First-principles data

PBEsol gives BaRhWO6 [P312] a net spin moment of 0.11 μ_B/atom.